According to GGA-PBE, a Ba atom occupying a Sr lattice site (6-fold site) in Sr2PH (space group P3m1, No. 156) (1 in every 18 substituted) (remark: doubtful: it includes the strain energy of another functional's geometry) has an energy of substitution of -0.08 eV. At the r2SCAN+rVV10 level, SnPb5S4Se2 (space group Cmmm) shows a formation energy from the elements of -0.66 eV/atom. According to GGA-PBE, the (100) surface of Ta2AsP (space group Imm2) (10.1 Å film) has a work function φ of 4.69 eV. According to GGA-PBE, a neutral N vacancy (site 5 of 6) in GaAl2N3 (space group P3m1, No. 156) (48-atom supercell, referenced to the pure elements) has a formation enthalpy of 5.57 eV. At the HSE level, a (010) slab of cadmium stannate (Cd2SnO4) (slab thickness of about 10 Å) shows a theoretical minimum direct energy gap of 2.081 eV. At the r²SCAN level, a (110) slab of zinc blende gallium arsenide (space group F-43m, No. 216) (8.0-Å-thick slab) shows a theoretical electronic band gap of 1.33 eV. Measurements on bulk GaAs (cubic, F-43m) find a band gap of 1.42 eV (direct). At the DFT-LDA level, zinc-blende SiGe (space group F-43m) shows a theoretical minimum direct energy gap of 1.504 eV. At the DFT-LDA level, a (11-20) slab of IrCoNiSi6 (space group P3m1, No. 156) (5.8-Å-thick slab) (remark: doubtful: it includes the strain energy of another functional's geometry) shows a surface energy σ of 1.88 J m-2. At the MS2 level, a free-standing 2D crystal of GaSBr (space group Pmmn, No. 59) (layer number N = 1) shows an ionisation energy of 6.63 eV. According to PBEsol+D3(BJ), a (11-20) slab of MgCdSTe (space group P3m1, No. 156) (4.3-Å-thick slab) has an ionisation energy of 6.15 eV. At the SCAN level, epsilon-molybdenum(VI) oxide (remark: doubtful) shows an electron band mass of 0.98 mₑ. At the GGA-PBEsol level, Zr6Co4GeSi5 (space group Cm, No. 8) shows a DOS within ~0.4 eV of EF of 0.760 states/eV per atom. At the GGA-PBE level, a Ge atom occupying a B lattice site in a sheet of boron phosphide (BP) (1 in every 16 substituted) (remark: doubtful) shows an ionisation energy of 5.01 eV. At the GGA-PBEsol level, the (11-20) surface of Al2NP (space group P3m1) (15.7 Å film) shows a conduction band minimum below the vacuum level of 4.48 eV. According to GGA-PBEsol, the (100) surface of LaCu2Ge2 (space group I4/mmm) (8.4 Å film) has a work function φ of 3.98 eV. According to revPBE, a sheet of CoCl2 (space group P-3m1) (3 layers) has a conduction band minimum below the vacuum level of 5.36 eV.